Simulation summary

According to RPBE//rev-vdW-DF2, CH₂NCH* → CHNCH* + H* on Al/Co-terminated CoAl(110) has an activation barrier from the adsorbed reactant of 0.82 eV.
According to RPBE//rev-vdW-DF2, *CH₃NHC → *CH₃NC + *H over Mo(110) has an activation barrier from the adsorbed reactant of 1.07 eV.
According to rev-vdW-DF2, the elementary step *AlBr → *Al + *Br on W(110) (remark: this method missed its lab check; an earlier saddle may be higher) has an activation barrier from the adsorbed reactant of 0.20 eV and an energy of the transition state relative to the gas-phase reactant of -2.65 eV.
At the rev-vdW-DF2 level, the dissociation of adsorbed SiH₄ into adsorbed SiH₃ and H on O-precovered Ru(0001) (7.9 O atoms per nm²) (1.02 nm² surface supercell) (remark: this method missed its lab check on clean surfaces' barriers; it may split as it lands) shows an activation barrier from the adsorbed reactant of 0.00 eV.
According to optB88-vdW//rev-vdW-DF2, *CH₃CO → *CH₃C + *O over Cu(111) (remark: the same calculation in rev-vdW-DF2 missed its lab check) has an activation barrier from the adsorbed reactant of 1.71 eV.
According to optB88-vdW//rev-vdW-DF2, NH₂* → NH* + H* on Co/Si-terminated CoSi₂(110) (remark: the same calculation in rev-vdW-DF2 missed its lab check) has an activation barrier from the adsorbed reactant of 1.21 eV.
At the optB88-vdW//rev-vdW-DF2 level, dissociation of adsorbed CH₄ into CH₃* and H* on Al-terminated Al₃Ti(110) (remark: the same calculation in rev-vdW-DF2 missed its lab check) shows an activation barrier from the adsorbed reactant of 1.71 eV and an energy of the transition state relative to the gas-phase reactant of 1.55 eV.
According to optB88-vdW//rev-vdW-DF2, the reaction iPr-amd* → CH3CH(CH3)NC(CH2)NCH(CH3)CH3* + H* on Si-terminated NiSi2(111) (iPr-amd: N,N'-diisopropylacetamidinate) (remark: the same calculation in rev-vdW-DF2 missed its lab check) has an activation barrier from the adsorbed reactant of 0.87 eV.
According to r2SCAN+rVV10//rev-vdW-DF2, the reaction Ir(cyclo[CCH2CH2CHCHCH2CH2CH])(EtCp)* → Ir(EtCp)* + cyclo[CCH2CH2CHCHCH2CH2CH]* on Ir(211) (remark: the same calculation in rev-vdW-DF2 missed its lab check; the barrier may be far too high, as the path may not begin at the reactant's lowest pose; only an estimate, as no saddle converged) has an activation barrier from the adsorbed reactant of 2.50 eV.
At the r2SCAN+rVV10//rev-vdW-DF2 level, the reaction Al(hfac)(CH3)* → Al(hfac)* + CH3* on Rh(111) (hfac: hexafluoroacetylacetonate) (remark: the same calculation in rev-vdW-DF2 missed its lab check; the slab's lower magnetic state isn't used) shows an activation barrier from the adsorbed reactant of 0.70 eV.
According to RPBE//rev-vdW-DF2, decomposition of adsorbed CNH₂ to adsorbed NH₂ and adsorbed atomic carbon on Al-terminated RuAl(100) has an activation barrier from the adsorbed reactant of 0.62 eV.
According to r2SCAN+rVV10//rev-vdW-DF2, WF₅(ads) → WF₄(ads) + F(ads) on Si-terminated tetragonal WSi₂(112) (remark: the same calculation in rev-vdW-DF2 missed its lab check; further bonds break past the saddle) has an activation barrier from the adsorbed reactant of 0.11 eV.